DFT results

When V3Mn6Al2Ga [Immm] is calculated with r²SCAN+rVV10 (remark: doubtful: it includes the strain energy of another functional's geometry), the ΔE_mix vs. Fm-3m VMn2Ga and Fm-3m VMn2Al is 0.457 meV per atom.